Computed values

Q: What does DFT (r2SCAN) give for KTa3O6(TeO3)2 (Pbcm)?
A: The hole mass along the a-axis is 2.4 mₑ and the hole effective mass along the b axis is 13 mₑ.

Q: What does r2SCAN+rVV10 give for monoclinic Cd3AsI2Cl (No. 6)?
A: The hole effective mass along the b axis is 0.16 mₑ, the hole mass 11° off the c-axis is 2.1 mₑ and the hole mass 11° off the bc-plane normal is 3.6 mₑ.

Task: estimate the r2SCAN+rVV10 result for monoclinic C11H15FN2O5 (No. 5).
Answer: hole effective mass along the b axis 1.8 mₑ and effective mass of holes at 5° to the ab-plane normal 13 mₑ

Q: What does DFT (r2SCAN) give for monoclinic Cu2O(SeO4) (No. 12)?
A: The hole mass 3° off the bc-plane normal is 11 mₑ, the hole effective mass along the b axis is 14 mₑ and the hole mass 3° off the c-axis is 26 mₑ.

Task: estimate the DFT (r2SCAN) result for rhombohedral Ba4PtO6 (No. 167).
Answer: mh* (ab plane) 1.8 mₑ and hole effective mass along c 1.3 mₑ

Task: estimate the r2SCAN+rVV10 result for triclinic TlHfPS5 (No. 2).
Answer: effective mass of holes in a direction inclined at 17° to [1−1−1] 1.1 mₑ, effective mass of holes in a direction inclined at 24° to [110] 2.5 mₑ and effective mass of holes in a direction inclined at 14° to [1−11] 4.1 mₑ

Task: estimate the DFT (r2SCAN) result for monoclinic K3CoRh2Se6 (No. 12).
Answer: hole effective mass along the b axis 1.3 mₑ, hole mass along the a-axis 1.4 mₑ and hole effective mass perpendicular to the ab plane 3.4 mₑ

Q: What does DFT (r2SCAN) give for olivine-type Mg2SiS4?
A: The hole effective mass along the b axis is 0.85 mₑ, the hole mass along the a-axis is 0.95 mₑ and the hole effective mass along c is 2.1 mₑ.

Q: What does r2SCAN+rVV10 give for monoclinic K2Sb4S7 (No. 15)?
A: The hole mass 8° off the c-axis is 1.2 mₑ, the hole mass 8° off the bc-plane normal is 2.9 mₑ and the hole effective mass along the b axis is 5.5 mₑ.

Q: What does DFT (r2SCAN) give for triclinic AgMg(CO3)2 (No. 2)?
A: The hole effective mass mh* at 2° from [100] is 1.6 mₑ, the effective mass of holes in a direction inclined at 27° to [01−1] is 9.0 mₑ and the effective mass of holes at 18° to the ab-plane normal is 44 mₑ.

Task: estimate the r2SCAN+U result for CuHg2NiF8 (P-1).
Answer: effective mass of holes at 14° to the ab-plane normal 5.3 mₑ, effective mass of holes in a direction inclined at 5° to [1−10] 8.1 mₑ and effective mass of holes in a direction inclined at 14° to [110] 20 mₑ

Task: estimate the r2SCAN+rVV10 result for orthorhombic Cl3F (No. 36).
Answer: hole effective mass along the b axis 2.2 mₑ, hole mass along the a-axis 3.7 mₑ and hole effective mass along c 7.2 mₑ

Q: What does r2SCAN+rVV10 give for tetragonal Rb3Mg2Cl7 (No. 139)?
A: The mh* (ab plane) is 4.0 mₑ and the hole effective mass along c is 12 mₑ.

Q: What does DFT (r2SCAN) give for tetragonal CsSrHF2 (No. 123)?
A: The mh* (ab plane) is 1.6 mₑ and the hole effective mass along c is 0.48 mₑ.

Q: What does r2SCAN+rVV10 give for hexagonal CsMgCl3 (No. 194)?
A: The mh* (ab plane) is 2.2 mₑ and the hole effective mass along c is 2.6 mₑ.

Task: estimate the r2SCAN+rVV10 result for K2Cu2Cl7 (P-1).
Answer: effective mass of holes in a direction inclined at 25° to [101] 1.1 mₑ, mh* (16° from b) 6.4 mₑ and effective mass of holes in a direction inclined at 29° to [1−1−1] 21 mₑ

Q: What does r2SCAN+U+rVV10 give for NaSrMnBr5 (C2/c)?
A: The effective mass of holes in a direction inclined at 5° to [101] is 2.0 mₑ, the mh* along [10−1] is 11 mₑ and the hole effective mass along the b axis is 11 mₑ.

Q: What does r2SCAN+U give for hexagonal FeBO3 (No. 194)?
A: The mh* (ab plane) is 1.1 mₑ and the hole effective mass along c is 7.2 mₑ.

Q: What does DFT (r2SCAN) give for orthorhombic Na3PaO4 (No. 69)?
A: The hole effective mass along the b axis is 1.2 mₑ, the hole mass along the a-axis is 3.3 mₑ and the hole effective mass along c is 4.4 mₑ.

Q: What does DFT (r2SCAN) give for trigonal Cs3PmSb2O6 (No. 164)?
A: The mh* (ab plane) is 1.1 mₑ and the hole effective mass along c is 1.8 mₑ.

Q: What does r2SCAN+rVV10 give for LiSn(NH2)3 (P21/c)?
A: The hole mass 2° off the bc-plane normal is 2.0 mₑ, the hole mass 2° off the c-axis is 2.8 mₑ and the hole effective mass along the b axis is 8.2 mₑ.

Task: estimate the r2SCAN+rVV10 result for orthorhombic Na3TaSe2S2 (No. 42).
Answer: hole effective mass along c 0.64 mₑ, hole effective mass along the b axis 0.64 mₑ and hole mass along the a-axis 1.8 mₑ

Task: estimate the DFT (r2SCAN) result for monoclinic Cs4AmF10 (No. 12).
Answer: effective mass of holes at 3° to the ab-plane normal 15 mₑ

Q: What does r2SCAN+rVV10 give for Ba2PaSe2S2 (I4/mmm)?
A: The mh* (ab plane) is 0.22 mₑ.